First-principles data

| formula | case | functional | remark | shortest adsorbate–surface Cl–W distance [Å] | largest Δr(Si–Cl) upon adsorption [Å] |
|---|---|---|---|---|---|
| Si(nPr)Cl3 adsorbed on W(110), with half a layer of O in threefold hollows (2×1) | coverage 0.88 per nm², intact | r²SCAN+rVV10 | at best metastable, as a reacted form is lower in r2SCAN+rVV10 | 3.32 | 0.022 |